Calculated properties

We ran DFT-r2SCAN on Zr2TlC (P63/mmc) and found that its energy of formation is -0.75 eV/atom.